Calculated properties

DFT (LDA) predicts that Fe2CoNi (Pmmm) (uniaxial strain ∥ [010]: -0.5%) has a calculated bandgap of 0.0 eV.
SCAN gives a sheet of PdTaNbS6 a WF of 5.7 eV.